With DFT-PBEsol, we obtain for TaCo$_{4}$Al$_{3}$ (I4/mmm) a formation enthalpy of -0.5 eV per atom.
Calculations on a neutral cesium vacancy defect (site 1 of 2) in Cs$_{2}$NaVF$_{6}$ (R-3m) (40-atom host supercell, chemical potentials taken from the elemental phases) with DFT (r2SCAN) (remark: doubtful: the cell isn't fully relaxed) yield an E$_{f}$ of 2.6 eV.
With HISS, we obtain for the (100) surface of SrCaGe (P4/nmm) (film 12.2 angstroms in thickness) a calculated energy gap of 0.4 eV.
With DFT (r2SCAN), we obtain for a neutral Nb vacancy (site 1 of 3) in Nb10Ge7 (P-31m) (34-atom cell) (remark: doubtful: the result may have an error that comes from the set-up or the analysis) an average outward relaxation of the first-neighbor shell around the defect of -0.094 Å.
With DFT-PBEsol, we obtain for Bi$_{4}$S$_{5}$Se (C2/m) (remark: doubtful) a hole eff. mass (directional harmonic avg.) of 0.792 m_e.
With PET-OMAD-S (machine-learned potential), we obtain for Ga substituting for C (site 1 of 3) in Cu2C3S3 (P-1) (1 in 12) a substitutional energy of 1.0 eV.
With WC, we obtain for the (001) surface of LaVO$_{4}$ (lanthanum orthovanadate) (I4$_{1}$/a) (film 14.8 angstroms in thickness) (remark: doubtful: it includes the strain energy of another functional's geometry) a surface energy σ of 0.7 J/m2.
Calculations on the (010) surface of Y$_{4}$RhNi (C2/c) (film 13.1 angstroms in thickness) with DFT-PBEsol yield a density of electronic states g(E) within roughly 0.2 eV on either side of the Fermi level of 1.082 states/eV per atom.
With PBEsol+SOC, we obtain for BaCo2Ge2 (I4/mmm) a density of electronic states g(E) within roughly 0.4 eV on either side of the Fermi level of 0.562 states/eV per atom.
Calculations on the (100) surface of TiCo$_{3}$ (I4/mmm) (film 7.1 angstroms in thickness) with WC (remark: doubtful) yield a WF of 3.9 eV.
Calculations on silicon on the gallium site in Mg$_{2}$Ga$_{2}$Al$_{3}$ (C2/m) (on 1 of 8 sublattice sites) with DFT (r2SCAN) yield a unit cell dimension a of 9.506 Å, a lattice parameter b of 4.038 Å, a unit-cell edge length c of 6.620 Å, an average distance from the impurity site to the 9 nearest atoms of 2.745 Å and a relative change in mean atomic volume of -0.532 %.
With DFT-PBEsol, we obtain for Sc$_{5}$GeS$_{5}$ (C2/m) a density of electronic states g(E) within roughly 0.4 eV on either side of the Fermi level of 0.216 states/eV per atom.